DFT (r2SCAN) run on reduced-density amorphous InGaZnO4 (ρ = 4.75 g cm⁻³), 24 Ga atoms, defect-free, quenched sample 4 (remark: not checked against measurements; a learned potential made the glass) finished: average initial-state Ga 1s binding energy shift of the 22 atoms coordinated by 4 O, relative to the average over all Ga atoms = 0.03 eV
DFT (r2SCAN) run on amorphous In-Ga-Zn oxide (In:Ga:Zn = 2:2:1), 28 Ga atoms, defect-free, quenched sample 4 (remark: not checked against measurements; a learned potential made the glass) finished: average initial-state Ga 1s binding energy shift of the 21 atoms coordinated by 4 O, relative to the average over all Ga atoms = 0.02 eV, average initial-state Ga 1s binding energy shift of the 7 atoms coordinated by 5 O, relative to the average over all Ga atoms = -0.07 eV